Calculated properties

According to binary-encounter-Bethe (BEB) theory on G0W0 levels//ωB97X-D3(BJ), gaseous IrO2Br (name: bromodioxoiridium) (remark: not checked against measurements) has a 12 eV total electron ionisation (EI) cross-section of 0.302 Å², a 15 eV total electron ionisation (EI) cross-section of 1.57 Å², a 20 eV total electron ionisation (EI) cross-section of 4.22 Å², a 30 eV total electron ionisation (EI) cross-section of 7.91 Å², a 50 eV total electron ionisation (EI) cross-section of 11.1 Å² and a 70 eV total electron ionisation (EI) cross-section of 11.9 Å².
According to binary-encounter-Bethe (BEB) theory on G0W0 levels//ωB97X-D3(BJ), gaseous SnH2(OMe)2 (name: dihydridodimethoxotin) (remark: not checked against measurements) has a 12 eV total electron ionisation (EI) cross-section of 0.423 Å², a 15 eV total electron ionisation (EI) cross-section of 1.72 Å², a 20 eV total electron ionisation (EI) cross-section of 4.90 Å², a 30 eV total electron ionisation (EI) cross-section of 9.50 Å², a 50 eV total electron ionisation (EI) cross-section of 13.3 Å² and a 70 eV total electron ionisation (EI) cross-section of 14.2 Å².
At the binary-encounter-Bethe (BEB) theory on G0W0 levels//ωB97X-D3(BJ) level, gaseous SnCl3(OEt) (name: trichloro(ethoxo)tin) (remark: not checked against measurements) shows a 12 eV total electron ionisation (EI) cross-section of 0.101 Å², a 15 eV total electron ionisation (EI) cross-section of 2.21 Å², a 20 eV total electron ionisation (EI) cross-section of 7.08 Å², a 30 eV total electron ionisation (EI) cross-section of 13.9 Å², a 50 eV total electron ionisation (EI) cross-section of 19.4 Å² and a 70 eV total electron ionisation (EI) cross-section of 20.5 Å².